1. monoclinic Cs2NdP5O15 (Cc): DFT (r2SCAN) density 3.85 g/cm³, energy above competing phases 15 meV/atom
2. BaAgGe (Imm2): DFT (r2SCAN) density 6.64 g/cm³, energy above competing phases 33 meV/atom, cohesive energy 3.41 eV/atom, states at Fermi level 0.17 per eV per atom
3. orthorhombic Sr3Hf2O7 (Cmcm): DFT (r2SCAN) density 6.95 g/cm³, energy above competing phases 9 meV/atom, cohesive energy 6.70 eV/atom
4. Tl2Nb3Cl9 (C2/m): r²SCAN+rVV10 density 4.78 g/cm³, energy above competing phases -29 meV/atom, cohesive energy 4.15 eV/atom
5. SrLaSi4 (I-4m2): DFT (r2SCAN) density 4.19 g/cm³, energy above competing phases -8 meV/atom, cohesive energy 4.64 eV/atom, states at Fermi level 0.30 per eV per atom
6. monoclinic DyNi2B2 (C2/c): DFT (r2SCAN) density 8.39 g/cm³, energy above competing phases -27 meV/atom, states at Fermi level 0.44 per eV per atom
7. orthorhombic Zr8Sn (Cmcm): DFT (r2SCAN) density 6.79 g/cm³, energy above competing phases 40 meV/atom, cohesive energy 5.57 eV/atom, states at Fermi level 0.96 per eV per atom
8. triclinic Ca16Zr9Ta7O41N7 (P1): DFT (r2SCAN) density 5.70 g/cm³, energy above competing phases 47 meV/atom, cohesive energy 6.77 eV/atom
9. Ca3LaIn4 (R-3m): DFT (r2SCAN) density 5.13 g/cm³, energy above competing phases 5 meV/atom, cohesive energy 3.07 eV/atom, states at Fermi level 0.54 per eV per atom
10. monoclinic GdBi4O8 (Cm): DFT (r2SCAN) density 8.75 g/cm³, energy above competing phases 111 meV/atom, cohesive energy 4.38 eV/atom, states at Fermi level 0.05 per eV per atom
11. V8O (C2/m): r²SCAN+rVV10 density 6.32 g/cm³, energy above competing phases 11 meV/atom, cohesive energy 5.25 eV/atom, states at Fermi level 0.89 per eV per atom
12. trigonal As2Te (P-3m1): r²SCAN+D4 density 6.12 g/cm³, energy above competing phases 53 meV/atom, states at Fermi level 0.05 per eV per atom
13. rhombohedral Sr3Y4O9 (R32): DFT (r2SCAN) density 4.91 g/cm³, energy above competing phases 80 meV/atom, cohesive energy 6.43 eV/atom
14. triclinic Sn2OF5 (P-1), nonmagnetic calculation: r²SCAN+rVV10 density 5.17 g/cm³, cohesive energy 4.31 eV/atom
15. monoclinic TeSe5 (C2): DFT (r2SCAN) density 4.78 g/cm³, energy above competing phases 1 meV/atom, cohesive energy 2.49 eV/atom
16. trigonal TaCo3Ga2 (P-3m1): DFT-PBEsol density 11.16 g/cm³, energy above competing phases 18 meV/atom, states at Fermi level 0.26 per eV per atom